Computed values

Formula & System & Method & Remark & Result \\
\hline
free-standing (001) slab of polar orthorhombic (Pca21) Hf$_{0.5}$Zr$_{0.5}$O$_{2}$ with 6 cation layers & polar c axis, alternating Hf and Zr planes, 1×2 supercell, 3 F⁻ adsorbed on the positive surface and 3 O replaced by F on the negative surface per 53 Å² cell & one-shot HSE06 on r²SCAN+rVV10 orbitals and geometries & not checked against measurements; it may have no barrier to the lower form; only metastable; the k-mesh can miss a band edge & ionisation energy (polarization's positive face) 8.20 eV; ionisation energy (polarization's negative face) 8.35 eV; electron affinity (polarization's positive face) 2.65 eV; electron affinity (polarization's negative face) 2.80 eV; calculated band gap (counting any surface states) 5.55 eV \\
free-standing ($\bar{1}$11) slab of monoclinic (P21/c) HfO$_{2}$ with 5 cation layers & each surface carrying 3 added H$_{2}$O per 44 Å² & one-shot HSE06 on r²SCAN+rVV10 orbitals and geometries & this method missed its lab check; sensitive to the arrangement of H; the k-mesh can miss a band edge & ionisation energy (from the bulk band edge, mean of both faces) 6.82 eV \\
a free-standing (110) film of 8 cation layers cut from polar orthorhombic (Pca21) ZrO2 & polar axis c, with 1 × (O added as a peroxide) on each face per 37 Å² cell & one-shot HSE06 on r²SCAN+rVV10 orbitals and geometries & this method missed its lab check; the k-mesh can miss a band edge & ionisation energy (from the bulk band edge, mean of both faces) 7.38 eV \\
free-standing rock-salt (Fm-3m) MgO(110) slab with 3 cation layers & unpassivated & one-shot HSE06 on r²SCAN+rVV10 orbitals and geometries & this method missed its lab check; the k-mesh can miss a band edge & ionisation energy (from the bulk band edge, mean of both faces) 5.70 eV \\
a free-standing (001) film of 5 cation layers cut from θ (C2/m) Al2O3 & indexed on a 11.8 × 2.9 × 5.6 Å cell, bare & r²SCAN+rVV10 & not checked against measurements; the k-mesh can miss a band edge & ionisation energy (face with the higher vacuum level) 6.86 eV; ionisation energy (face with the lower vacuum level) 6.52 eV; electron affinity (face with the higher vacuum level) 3.83 eV; electron affinity (face with the lower vacuum level) 3.49 eV; calculated band gap (counting any surface states) 3.03 eV \\
a free-standing (101) film of 6 cation layers cut from tetragonal (P42/nmc) Hf0.5Zr0.5O2 & indexed on a 3.6 × 3.6 × 5.2 Å cell, Hf and Zr in alternate planes, bare, doped with 2 Y for Hf and 1 O vacancy per 45 Å² cell, dopants in the outermost cation layer & one-shot HSE06 on r²SCAN+rVV10 orbitals and geometries & not checked against measurements; the doped film is only metastable; the k-mesh can miss a band edge & ionisation energy (face near the dopants) 7.68 eV; ionisation energy (far face) 7.82 eV; electron affinity (face near the dopants) 2.12 eV; electron affinity (far face) 2.26 eV; calculated band gap (counting any surface states) 5.56 eV \\
free-standing wz-ZnO(10$\bar{1}$0) (bulk space group P6_3mc, thickness of 6 cation layers) & double-sided adsorption, 3 HF per side per (2×1) cell of 34 Å² & one-shot HSE06 on r²SCAN+rVV10 orbitals and geometries & this method missed its lab check; sensitive to the arrangement of H; the k-mesh can miss a band edge & ionisation energy (from the bulk band edge, mean of both faces) 7.47 eV \\
freestanding rutile-type TiO$_{2}$ (P42/mnm) nanosheet with (100) faces and a thickness of 6 cation layers & double-sided adsorption, 1 H$_{2}$O per side per (2×2) cell of 54 Å² & r²SCAN+rVV10 & not checked against measurements; sensitive to the arrangement of H; the k-mesh can miss a band edge & ionisation energy (mean of both faces) 7.59 eV; electron affinity (mean of both faces) 5.04 eV; calculated band gap (counting any surface states) 2.55 eV \\
free-standing SnO$_{2}$(001) (α-PbO$_{2}$-type parent phase, Pbcn, No. 60, thickness of 7 cation layers) & pristine surface, indexed using lattice parameters 4.7, 5.7 and 5.2 Å & r²SCAN+rVV10 & not checked against measurements; the k-mesh can miss a band edge & ionisation energy (mean of both faces) 7.55 eV; electron affinity (mean of both faces) 6.38 eV; calculated band gap (counting any surface states) 1.17 eV \\
free-standing ($\bar{1}$11) slab of monoclinic (P21/c) HfO$_{2}$ with 6 cation layers & clean surfaces, 1 Mg substituting for Hf and 1 O vacancy per 44 Å² cell, dopants in the subsurface (second) cation layer & r²SCAN+rVV10 & not checked against measurements; the k-mesh can miss a band edge & ionisation energy (face near the dopants) 7.02 eV; ionisation energy (far face) 6.85 eV; electron affinity (face near the dopants) 3.28 eV; electron affinity (far face) 3.11 eV; calculated band gap (counting any surface states) 3.74 eV \\
free-standing (100) slab of polar orthorhombic (Pca21) ZrO$_{2}$ with 6 cation layers & polar axis c, 1×2 cell, bare, doped with 1 Al for Zr and 1 interstitial H per 51 Å² cell, dopants in the outermost cation layer & one-shot HSE06 on r²SCAN+rVV10 orbitals and geometries & not checked against measurements; the doped film is only metastable; the k-mesh can miss a band edge & ionisation energy (face near the dopants) 8.34 eV; ionisation energy (far face) 8.35 eV; electron affinity (face near the dopants) 3.12 eV; electron affinity (far face) 3.13 eV; calculated band gap (counting any surface states) 5.22 eV \\
free-standing rock-salt (Fm-3m) AlN(110) slab with 10 cation layers & unpassivated & one-shot HSE06 on r²SCAN+rVV10 orbitals and geometries & not checked against measurements; the k-mesh can miss a band edge & ionisation energy (mean of both faces) 5.38 eV; electron affinity (mean of both faces) 2.96 eV; calculated band gap (counting any surface states) 2.42 eV \\
free-standing (01-11) film of 6 cation layers cut from hexagonal (P-3m1) La2O3 & pristine surface, indexed using lattice parameters 3.9, 3.9 and 6.1 Å & r²SCAN+rVV10 & not checked against measurements; the k-mesh can miss a band edge & ionisation energy (mean of both faces) 5.06 eV; electron affinity (mean of both faces) 1.18 eV; calculated band gap (counting any surface states) 3.88 eV \\
a free-standing (001) film of 6 cation layers cut from β (C2/m) Ga2O3 & indexed on a 12.2 × 3.0 × 5.8 Å cell, in-plane lattice relaxed, with areas as cut, bare & one-shot HSE06 on r²SCAN+rVV10 orbitals and geometries & not checked against measurements; the k-mesh can miss a band edge & ionisation energy (mean of both faces) 9.26 eV; electron affinity (mean of both faces) 6.17 eV; calculated band gap (counting any surface states) 3.09 eV \\
free-standing ($\bar{1}$11) slab of monoclinic (P21/c) HfO$_{2}$ with 6 cation layers & clean film with 2 Nd on the Hf sublattice and 1 O vacancy per cell (A = 44 Å²), Nd in the center layers & one-shot HSE06 on r²SCAN+rVV10 orbitals and geometries & not checked against measurements; the k-mesh can miss a band edge; 4f levels left out & ionisation energy (face with the higher vacuum level) 7.58 eV; ionisation energy (face with the lower vacuum level) 7.14 eV; electron affinity (face with the higher vacuum level) 2.82 eV; electron affinity (face with the lower vacuum level) 2.38 eV; calculated band gap (counting any surface states) 4.76 eV \\